Computed values

[HSE06 on r2SCAN+rVV10 geometries] freestanding Hf₀.₅Zr₀.₅O₂ membrane with (101) faces and 8 cation layers, derived from the centrosymmetric Pbcn polymorph, indexed with a = 4.9 Å, b = 5.7 Å, c = 5.2 Å, alternating Hf/Zr layers, no adsorbates (remark: not checked against measurements; it may have no barrier to the lower form; only metastable; the k-mesh can miss a band edge): χ (bulk CBM, lower-E_vac side) = 1.72 eV
[r2SCAN+rVV10] free-standing (001) slab of polar orthorhombic (Pca21) ZrO₂ with 6 cation layers, polar direction c, O exchanged for NH at a coverage of 2 per 27 Å² per face, face signs follow the as-cut polarization (remark: not checked against measurements; the film left that phase as it relaxed, and what it became depends on the search; sensitive to the arrangement of H; the k-mesh can miss a band edge): E_ea (positively polarised face) = 1.52 eV, E_ea (negatively polarised face) = 1.52 eV
[HSE06 on r2SCAN+rVV10 geometries] slab model of the tetragonal HfO₂ (001) surface (P42/nmc, free-standing, 6 cation layers), indices based on a 3.6 × 3.6 × 5.2 Å unit cell, +3% in-plane biaxial strain, no adsorbates (remark: not checked against measurements; it may have no barrier to the lower form; only metastable; the k-mesh can miss a band edge): bulk-referenced electron affinity (average of the two surfaces) = 2.69 eV